Simulation summary

When a (001)-oriented orthorhombic BiAlO$_{3}$ surface (space group No. 54) (14.7 Å thick) is calculated with r²SCAN, the surface energy is 1.70 J/m2.
When a (101)-oriented tetragonal YScCu surface (space group No. 129) (11.1 Å thick) is calculated with HSE (remark: doubtful: it includes the strain energy of another functional's geometry), the surface energy is 1.30 J/m2.
When a (100)-oriented orthorhombic Al$_{2}$BP$_{3}$ surface (space group No. 44) (7.2 Å thick) is calculated with r²SCAN+D3(BJ), the surface energy is 1.14 J/m2.
When a (001)-oriented tetragonal TiCuSb surface (space group No. 139) (20.1 Å thick) is calculated with PET-MAD-S 1.6 (machine-learned potential), the surface energy is 0.94 J/m2.
We ran r²SCAN on a (010)-oriented orthorhombic TiTaAl$_{4}$ surface (space group No. 63) (6.1 Å thick) and found that its surface energy is 1.89 J/m2.
When the (10-10) surface of Ag5Cu4 (space group P31m) (8.3 Å film) is calculated with r²SCAN, the surface energy is 1.14 J/m2.
When the (110) surface of RuRhPt2Al4 (space group P4mm) (4.3 Å film) is calculated with r²SCAN+SOC (remark: doubtful: it includes the strain energy of another functional's geometry), the surface energy is 1.79 J/m2.
When a (11$\bar{2}$0)-oriented rhombohedral HfTeH$_{2}$ surface (space group No. 160) (8.9 Å thick) is calculated with r²SCAN, the surface energy is 0.60 J/m2.
We ran HSE12s on the (10-10) surface of Hf6GaBi2 (space group P-62m) (13.1 Å film) (remark: doubtful: it includes the strain energy of another functional's geometry) and found that its surface energy is 1.50 J/m2.
When the (110) surface of Y3Rh2In (space group P4/mmm) (4.8 Å film) is calculated with r²SCAN, the surface energy is 1.04 J/m2.
We ran DFT-LDA on a (001)-oriented orthorhombic Au$_{4}$Ag$_{3}$ surface (space group No. 71) (10.0 Å thick) (remark: doubtful: it includes the strain energy of another functional's geometry) and found that its surface energy is 1.70 J/m2.
When a (100)-oriented monoclinic Au$_{4}$Ag$_{3}$In$_{2}$ surface (space group No. 12) (8.8 Å thick) is calculated with PET-MAD-S 1.6 (machine-learned potential), the surface energy is 0.83 J/m2.
When the (010) surface of Sc3As2 (space group Pnma) (7.7 Å film) is calculated with r²SCAN+D3(BJ) (remark: doubtful: it includes the strain energy of another functional's geometry), the surface energy is 1.75 J/m2.
We ran HSE on a (110)-oriented orthorhombic Mn$_{3}$Pt$_{2}$Ni$_{5}$ surface (space group No. 47) (4.2 Å thick) (remark: doubtful: it includes the strain energy of another functional's geometry) and found that its surface energy is 1.57 J/m2.
We ran PET-OMat-S (machine-learned potential) on a (11$\bar{2}$0)-oriented rhombohedral Ca$_{4}$La surface (space group No. 166) (5.7 Å thick) and found that its surface energy is 0.52 J/m2.
We ran HSE on a (100)-oriented tetragonal Pt$_{2}$AuGa$_{2}$ surface (space group No. 127) (14.8 Å thick) (remark: doubtful: it includes the strain energy of another functional's geometry) and found that its surface energy is 1.40 J/m2.
We ran HISS+SOC on a (001)-oriented orthorhombic Rh$_{2}$B surface (space group No. 58) (9.4 Å thick) (remark: doubtful: it includes the strain energy of another functional's geometry) and found that its surface energy is 2.75 J/m2.
We ran MACE-MPA-0 (machine-learned potential) on a (110)-oriented tetragonal Y$_{5}$AuCu$_{4}$ surface (space group No. 123) (9.8 Å thick) and found that its surface energy is 0.92 J/m2.
When a (110)-oriented cubic BaSrIn surface (space group No. 216) (11.5 Å thick) is calculated with HSE03 (remark: doubtful: it includes the strain energy of another functional's geometry), the surface energy is 0.40 J/m2.
When a (110)-oriented tetragonal RuPtNi$_{3}$Al$_{5}$ surface (space group No. 99) (4.2 Å thick) is calculated with HSE12 (remark: doubtful: it includes the strain energy of another functional's geometry), the surface energy is 1.92 J/m2.
We ran PET-OMat-S (machine-learned potential) on a (110)-oriented tetragonal MoRu$_{2}$Al surface (space group No. 123) (6.3 Å thick) and found that its surface energy is 2.45 J/m2.
When the (11-20) surface of RuCoNi2 (space group P-6m2) (7.6 Å film) is calculated with GGA-PBEsol, the surface energy is 2.83 J/m2.
We ran r²SCAN+SOC on a (100)-oriented orthorhombic SrMg$_{2}$In$_{6}$ surface (space group No. 71) (6.7 Å thick) (remark: doubtful: it includes the strain energy of another functional's geometry) and found that its surface energy is 0.68 J/m2.
When a (101)-oriented tetragonal Ti$_{2}$RuNi$_{2}$Al$_{5}$ surface (space group No. 123) (11.4 Å thick) is calculated with GGA-PBEsol, the surface energy is 2.41 J/m2.